Computed values

Calculations on a (001) slab of lacunar spinel Mo$_{4}$GaS$_{8}$ (space group F$\bar{4}$3m, No. 216) (slab thickness = 4.8 Å) with AM05 yield a net magnetization of 0.00 μB per atom.

With PET-MAD-S 1.6 (machine-learned potential), we obtain for Si$_{2}$Ge$_{3}$C$_{7}$ (space group Cm, No. 8) an average volume per atom of 11.7 Å³ per atom.

With DFT (PBE), we obtain for MoGeSi (space group I4mm) a D(E) averaged from about 0.4 eV below to about 0.4 eV above E$_{F}$ of 0.194 states/eV per atom.

Calculations on a neutral Ga-on-P antisite in GaAl3As2SbP (space group Pm) (32-atom cell, from the pure elements) with DFT (LDA) (remark: doubtful: it includes the strain energy of another functional's geometry) yield a formation enthalpy of 2.43 eV.

With r2SCAN+D3(BJ), we obtain for NbMo3S8 (space group Pmm2) a D(E) averaged from about 0.4 eV below to about 0.4 eV above E$_{F}$ of 0.223 states/eV per atom.

With revPBE, we obtain for Zr3W2Si3 (space group P63/mcm) a D(E) averaged from about 0.4 eV below to about 0.4 eV above E$_{F}$ of 0.533 states/eV per atom.

In experiments on SrPtSb (P-6m2), a = 4.504, c = 4.507 Å (ordered AlB2 type). With DFT (PBEsol), we obtain for SrPtSb (space group P-6m2) a unit cell dimension a of 4.511 Å, a c-axis length of 4.446 Å, a volumetric mass density of 8.572 g/cc, an average nearest-neighbor distance of 2.878 Å and a Sr–neighbour distance averaged over the 12 closest atoms of 3.424 Å.

With MACE-MPA-0 (machine-learned potential), we obtain for the (11-20) surface of NiCu2Al4 (space group R3m) (5.5 Å film) a surface energy γ of 1.15 J m⁻².